{"formula": "rutile TiO₂", "sg": "P4₂/mnm", "case": "vanadium replacing Ti, net spin 1 μB at charge 0 and 2 μB at charge -1", "xc": "DFT-HSE06", "remark": "depends on the cell's size; such barriers missed their lab check, and real ones can be far lower", "classical activation energy for electron capture at charge 0, from the CC diagram [eV]": 0.00, "Marcus electron-capture barrier, q = 0 [eV]": 0.00}
{"formula": "initially clean Al(111) with 4.8 F atoms added per nm²", "case": "recoil ejection of AlF from the surface, kick along the outward normal to the group AlF as a whole with ligands that it shared with its neighbours, which has 8 Al-Al and 1 F-Al bonds to the surface and whose Al lies 4.36 Å below the highest atom, 0.83 nm² cell at 0 K, one trajectory after a recoil of 5.486 eV", "xc": "r²SCAN molecular dynamics", "instantaneous restoring force experienced by the AlF moiety at time 154.19 fs [eV/Å]": 0.14, "instantaneous restoring force experienced by the AlF moiety at time 190.15 fs [eV/Å]": 0.18, "instantaneous restoring force experienced by the AlF moiety at time 229.38 fs [eV/Å]": 0.25, "instantaneous restoring force experienced by the AlF moiety at time 275.14 fs [eV/Å]": 0.02}